Simulation summary

triclinic B1 P6 Pt3 Si8 in P1, No. 1, intermediate pair configuration by DFT (PBEsol) (remark: doubtful: this method may have relaxed the cell to another structure than the given one) => interaction energy of the pair (negative for attraction) 0.331 eV